Calculated properties

gaseous TiF4(thf), name: tetrafluoro(tetrahydrofuran)titanium / ωB97X-D3(BJ) / shortest Ti-F distance (center to ligand) 1.759 Å / longest Ti-F distance (center to ligand) 1.770 Å / Ti-O distance 2.219 Å / smallest F-Ti-F angle 98 degrees / largest F-Ti-F angle 121 degrees / smallest F-Ti-O angle 81 degrees
gas-phase reaction HfI4 + SiH3NHSiH3 → Hf(N(SiH3)2)I3 + HI, second reactant: a molecular model of an imide bridge; surface modeled: silicon nitride / transition-state theory with Eckart tunneling on ωB97M-V//ωB97X-D3(BJ) (remark: not checked against measurements; another of the model's groups binds in the highest saddle, which may lie too low) / log10 of the rate constant in cm³ molecule⁻¹ s⁻¹ (100 °C, high-pressure limit) -24.2 / log10 of the rate constant in cm³ molecule⁻¹ s⁻¹ (200 °C, high-pressure limit) -22.3 / log10 of the rate constant in cm³ molecule⁻¹ s⁻¹ (300 °C, high-pressure limit) -21.0 / log10 of the rate constant in cm³ molecule⁻¹ s⁻¹ (400 °C, high-pressure limit) -20.1
amorphous InGaZnO4 of low density (5.53 g/cm³), Zn atom (bonded to 4 O; 2.48 Å from the defect) at an O vacancy holding one H (charge +1; as H on metal; the missing O was bonded to 1 Ga and 2 Zn; nearest metals Zn at 2.1 Å, Ga at 2.2 Å, Zn at 2.5 Å, Zn at 3.3 Å and Ga at 3.8 Å) / DFT (r2SCAN) (remark: such values missed their lab check; a learned potential made the glass; includes a lasting rearrangement of the glass) / quadrupole coupling C_Q of ⁶⁷Zn -26.1 MHz / field-gradient asymmetry η 0.51
gas-phase PdH₂ fragmenting into PdH and atomic hydrogen / CCSD(T)//ωB97X-D3(BJ) (remark: not checked against measurements; a species has a lower, rearranged form) / bond dissociation energy at 0 K 1.08 eV
Ge-alloyed polar Pca2₁ ZrO₂ with Ge on 3.12% of cation sites, unstressed, disorder represented by a single Zr₃₁GeO₆₄ quasirandom cell / DFT (r2SCAN) / mean static permittivity (at fixed strain) 26.4 / static permittivity along the long axis a (at fixed strain) 21.5 / static permittivity along b (at fixed strain) 28.9 / static permittivity along the polar axis c (at fixed strain) 28.7
Co(PF₃)₄* dissociation to Co(PF₃)₃* + PF₃* on CoSi₂(111)-Si / harmonic transition-state theory on rev-vdW-DF2 (remark: this method missed its lab check on barriers; the saddle is mainly another motion than the bond's breaking) / log10 of the backward rate constant in s⁻¹ (300 °C, per site at unit coverages) -8.6
perovskite BaTiO3 with 1 Zr for Ti in 8 formula units, stress-free, space group R3m, pseudocubic axes a ≤ b ≤ c / PBEsol on r2SCAN+rVV10 geometries (remark: not checked against measurements) / mean Born effective charge of Ba along a 2.79 e / mean Born effective charge of Ba along b 2.79 e / mean Born effective charge of Ba along c 2.79 e / mean Born effective charge of Ti along a 6.00 e / mean Born effective charge of Ti along b 6.00 e / mean Born effective charge of Ti along c 6.00 e
clean alpha-Al₂O₃ (0001), ordered monolayer of the amine C10H6F17N (R-NH2 → RNH2*, R = 1H,1H,2H,2H-perfluorodecyl), molecules packed at 2.04 per nm², 2 to a cell / rev-vdW-DF2 (remark: not checked against measurements) / reaction energy per molecule (from the uncoated surface and the gas, negative if favourable) -2.58 eV / reaction energy per area (from the uncoated surface and the gas, negative if favourable) -5.3 eV/nm²
a 3-atom Ni cluster on monolayer WSe2, lowest heaped or upright form / r2SCAN+rVV10 / shortest Ni-Ni distance within the cluster 2.30 Å / shortest distance to a surface Se atom 2.20 Å / net Bader charge on the cluster 0.34 e / net Hirshfeld spin moment on the cluster 1.9 μB / adhesion energy against the free cluster frozen in this shape (positive if bound) 3.72 eV
gas-phase dissociative ionization e⁻ + MoCp(NO) → MoCp⁺ + NO + 2 e⁻ / PBE0-D3(BJ)//ωB97X-D3(BJ) (remark: not checked against measurements; a ground state's spin is unsure) / thermochemical threshold energy at 0 K 9.29 eV
a free-standing (112) film of 8 cation layers cut from tetragonal (P42/nmc) Hf0.5Zr0.5O2, indexed on a 3.6 × 3.6 × 5.2 Å cell, Hf and Zr in alternate planes, in-plane lattice relaxed, with areas as cut, bare / r2SCAN on r2SCAN+rVV10 geometries (remark: not checked against measurements) / energy of the crystal that it was cut from relative to the bulk monoclinic (P21/c) phase 114.1 meV per cation
gas-phase dissociative ionization e⁻ + PCl2(OtBu) → PCl2 + OtBu⁺ (rearranged) + 2 e⁻ / PBE0-D3(BJ)//ωB97X-D3(BJ) (remark: not checked against measurements) / thermochemical threshold energy at 0 K 9.40 eV
Si at the Rh(111)/TaN(0001) coincidence interface with Ta-terminated WC-type TaN, optimal segregation site, A = 1.00 nm² per solute, coincidence lattice of 16:13 surface meshes, azimuthal rotation 13.9°, TaN strained by 1.5% and 1.5% / DFT (r2SCAN) (remark: an idealized interface, with no sites tried inside the TaN) / shortest Si-Rh distance from the solute 2.55 Å / Bader charge of the Si solute 0.62 e / Voronoi volume of the Si solute 13.4 Å³
Sc3NiC4 (Immm), r2SCAN structure, axes a < b < c / DFT (r2SCAN) / product ρλ of resistivity and mean free path (constant mean free path, along a) 19.1 ×10⁻¹⁶ Ω m² / product ρλ of resistivity and mean free path (constant mean free path, along b) 25.5 ×10⁻¹⁶ Ω m² / product ρλ of resistivity and mean free path (constant mean free path, along c) 62.0 ×10⁻¹⁶ Ω m² / product ρλ of resistivity and mean free path (constant mean free path, from the conductivity's mean over directions) 27.9 ×10⁻¹⁶ Ω m²
cubic zinc sulfide (No. 216), I on S's site at the intrinsic stacking fault on (111), in the q = +1 charge state / DFT (r2SCAN) (remark: not checked against measurements) / segregation energy (on the site nearest the fault plane, negative if bound, from the side of the polar fault on which the guest's energy is lower) -0.001 eV / segregation energy (on the lowest site near the fault, negative if bound, from the side of the polar fault on which the guest's energy is lower) -0.016 eV
amorphous InGaZnO_x (In/Ga/Zn molar ratio 2/1/1), In atom (bonded to 5 O; 2.76 Å from the defect) at an O vacancy holding two H (charge +2; as one H on metal and a hydroxyl; the missing O was bonded to 3 In; nearest metals In at 1.9 Å, In at 2.1 Å, In at 2.3 Å, In at 3.1 Å and Ga at 3.3 Å) / DFT (r2SCAN) (remark: such values missed their lab check, which had only other elements; a learned potential made the glass) / quadrupole coupling C_Q of ¹¹⁵In -207 MHz / field-gradient asymmetry η 0.36
CH₃CCH on the (321) surface of molybdenum / rev-vdW-DF2 / shortest bond from adsorbate C to surface Mo 2.17 Å / longest C-H bond length within the adsorbate 1.11 Å / longest C-C bond length within the adsorbate 1.52 Å
hexagonal aluminum nitride (No. 186), perfect basal screw dislocation, Burgers vector 1/3⟨11-20⟩, line along ⟨11-20⟩, core structure: glide set, reconstructed with a double period, dipole array with cores 15 Å apart / DFT (r2SCAN) (remark: this method missed its lab check) / core energy above that of the lowest structure in r2SCAN 0.460 eV/Å
reactant complex of the gas-phase abstraction Ni(tmeda)Cl2 + H → Ni(tmeda)Cl + HCl, doublet; tmeda: tetramethylethylenediamine / r2SCAN-D4//ωB97X-D3(BJ) (remark: not checked against measurements) / enthalpy at 298 K relative to the separated reactants -138.6 kJ/mol
amorphous ternary oxide containing indium and zinc in a mole ratio of 1 to 3, O atom (bonded to 2 In and 2 Zn; 3.73 Å from the defect) at an O vacancy holding two H (charge +2; as one H on metal and a hydroxyl; the missing O was bonded to 1 In and 3 Zn; nearest metals Zn at 1.9 Å, Zn at 1.9 Å, In at 2.4 Å, Zn at 2.5 Å and Zn at 3.0 Å) / HSE06 on r2SCAN geometries (remark: such values missed their lab check; a learned potential made the glass) / quadrupole coupling C_Q of ¹⁷O 3.37 MHz
clean Cu(111), C atom (bonded to H, C and N; 3.0 Å above the adsorbate-free surface's top heavy atom) of intact adsorbed imidazole, 1.14 nm⁻² coverage / PBEsol ΔSCF on r2SCAN+rVV10 geometries (remark: not checked against measurements; the hole is probably overscreened in this small cell) / core-level C 1s binding-energy shift (relative to C bonded to H, C and N in gaseous imidazole, 1.37 and 1.37 Å from its heavy neighbours, after adding the adsorbate-free surface's work function) -0.21 eV
polar orthorhombic (space group No. 29) HfO₂ with Ce on 6.25% of cation sites, the dopants arranged to fill adjacent cation planes normal to c in turn, zero stress, Hf₃₀Ce₂O₆₄ supercell, homogeneous switching with the polar and spacer layers exchanging roles / DFT (PBEsol) (remark: the same calculation in r2SCAN+rVV10 missed its lab check; another path to the same state is lower; real films switch at far lower fields) / intrinsic coercive field from the path's steepest slope (forward) 15.5 MV/cm / intrinsic coercive field from the path's steepest slope (backward) 15.5 MV/cm
pair of neutral Ni and Bi atoms in vacuum, lowest state found, referenced to the free atoms / scalar-relativistic CCSD(T) (remark: not checked against measurements; lacks spin-orbit coupling, which matters here) / interaction energy (1 Å apart) 197.6 eV / interaction energy (1.1 Å apart) 124.1 eV / interaction energy (1.2 Å apart) 78.26 eV / interaction energy (1.3 Å apart) 49.28 eV / interaction energy (1.4 Å apart) 31.04 eV / interaction energy (1.5 Å apart) 19.41 eV
α-AlF3(01-12) with one added AlF3 unit, reaction Al* + F* + HCl(g) → AlCl* + HF(g) at the added Al atom (originally bonded to 5 F), 1.92 nm² cell / HSE06-D3(BJ)//r2SCAN+rVV10 (remark: not checked against measurements) / reaction energy of the ligand's uptake 0.22 eV
tetragonal tungsten disilicide (No. 139), C11b crystal stretched along [001] under a constant background P = −2 GPa, stress and strain given as increments from the hydrostatic state, all other stress increments relaxed to zero / DFT (r2SCAN) (remark: past the first instability in r2SCAN) / strain enthalpy (at 10% tensile strain) 163.2 meV/atom / strain enthalpy (at 12.5% tensile strain) 233.5 meV/atom / strain enthalpy (at 15% tensile strain) 307.5 meV/atom / strain enthalpy (at 16.2% tensile strain) 345.1 meV/atom / strain enthalpy (at 17.5% tensile strain) 382.8 meV/atom / strain enthalpy (at 20% tensile strain) 456.7 meV/atom
single Hf atom on freestanding 1H-phase WS₂ monolayer with two S vacancies on opposite faces at nearest sites / rev-vdW-DF2 on r2SCAN+rVV10 geometries (remark: the same calculation in r2SCAN+rVV10 missed its lab check) / binding energy (at its deepest site, against the free atom, positive if bound) 5.62 eV / energy relative to the free atom (at the transition state for passing through) -0.42 eV / energy relative to an adatom on the pristine sheet (at its deepest site) -3.60 eV / energy relative to an adatom on the pristine sheet (at the transition state for passing through) 1.60 eV
substitutional W at the Al site of the Σ5 (310)[001] symmetric tilt grain boundary in CsCl-type NiAl, solute on the Al site 1.3 Å away from the interface plane, boundary area of 0.78 nm² per solute atom / DFT (r2SCAN) (remark: not checked against measurements) / segregation energy from a substitutional site in bulk NiAl (negative if bound) 0.19 eV
bare C54-TiSi2(001), C atom (bonded to 3 F and C; C-F 1.32 to 1.41 Å, C-C 1.52 Å) of intact adsorbed hexafluoroacetylacetone (enol), coverage 0.64 per nm² / RPBE ΔSCF on r2SCAN+rVV10 geometries (remark: its lab check passed, but had no case like this; the thin slab distorts; the surface is metastable, as it has a lower form) / core-level C 1s binding energy (from the Fermi level, calibrated to one measured line) 291.93 eV
gaseous CH2F2 / PBE0-D3(BJ) / dipole moment 1.89 D / HOMO energy -9.94 eV / calculated HOMO-LUMO gap 9.86 eV / zero-point energy 86.3 kJ/mol / standard entropy at 298 K 246 J/(mol K) / harmonic wavenumber of the strongest infrared band 1116 cm-1
C at the coherent Ir(111)/Ru(0001) interface, interfacial solute density of one atom per 0.77 nm², 1:1 surface cells in coincidence at 0°, ruthenium layer strained by 0.5% and 0.5% / DFT (PBEsol) (remark: not checked against measurements; an idealized interface, with no sites tried inside the Ru) / segregation energy from an interstitial site in bulk Ir (negative if bound) (most stable site) -0.47 eV
clean GaN(10-10) surface, etch step (*Cl)2(*N)GaCl → the surface without it + GaCl3(g) (GaCl3 leaving; once the site has reacted with 3 Cl2), in-plane cell area of 0.99 nm² / HSE06-D3(BJ)//r2SCAN+rVV10 (remark: not checked against measurements) / reaction energy (to the separated products) 2.09 eV / desorption energy of the gaseous product 3.22 eV
corundum-type gallium oxide, Sn(Ga) center, q = +1, defect density 1×10²⁰ cm⁻³, without phonon-carrier scattering / PBEsol (partly with r2SCAN force constants) + T-matrix and Boltzmann transport (remark: the same calculation in r2SCAN missed its lab check on dopants that give free carriers; the defect's scattering is probably a little low) / lattice thermal conductivity at 300 K (perpendicular to c) 14.5 W/(m K) / lattice thermal conductivity at 300 K (along c) 15.0 W/(m K)